Simulation summary

Sr2PtZn (Amm2) by DFT-r2SCAN -> mean atomic volume 28.6 Å³/atom
NiB (I41/amd) by DFT-HSE06 -> electronic density of states near the Fermi level (within about 0.2 eV) 0.412 states/eV per atom
monoclinic Pb3CdSe4 (C2/m), (010) biaxial strain, ε = -0.75% by SevenNet-0 (machine-learned potential) -> mean atomic volume 28.2 Å³/atom
tetragonal YScIn2N4 (I-4m2), (001) biaxial strain, ε = +1.5% by MS0 -> mean atomic volume 13.2 Å³/atom